Simulation summary

orthorhombic BaCu3F9 (#38) was studied in r²SCAN shifted to the HSE06 gap, where its theoretical excess of the optical onset over the energy gap equals 0.09 eV, its photon energy at which the direct absorption coefficient reaches 10 μm⁻¹ equals 1.19 eV, its α_direct at λ = 589 nm equals 1.5 per μm and its ideal solar cell efficiency for a 0.5 μm thick absorber with direct absorption only equals 29.6 %.

triclinic C22H15NOS (#2) was studied in r²SCAN+rVV10, where its V/N equals 10 Å³ per atom.

monoclinic Zr4Co2Zn5 (#10) was studied in r2SCAN meta-GGA, where its partial DOS of Zr 4d states at EF per eV and Zr atom equals 0.98, its partial DOS of Co 3d states at EF per eV and Co atom equals 0.42 and its partial DOS of Zn 3d states at EF per eV and Zn atom equals 0.014.

Within r²SCAN+rVV10, Sr8AsP3Br4 (R-3m) is found to have a V/N of 32 Å³ per atom.

tetragonal LaNi2Ga2 (#139) was studied in r2SCAN meta-GGA, where its reflectance dip wavelength equals 550 nm and its dip reflectivity R_dip equals 44 %.

Within r²SCAN+rVV10, triclinic C16H15BrN2OS2 (#2) is found to have a conduction-band density-of-states effective mass of 4.9 m_0, a CB effective density of states at room temperature of 2.7e+20 cm^-3, an energy offset of the second conduction band from the first of 0.18 eV, a hole effective mass of 17 m_0, a hole DOS effective mass of 8.3 m_0 and a 300 K effective density of valence-band states NV of 6e+20 cm^-3.

SrAsO3 (Cm) was studied in r2SCAN meta-GGA, where its Eg (r2SCAN, no SOC) equals 3.58 eV.

Within r²SCAN+rVV10, monoclinic Na2Pa2PuSe6 (#12) is found to have a spontaneous magnetization of 0.30 T and a spin polarization of the density of states at the Fermi level of 100 %.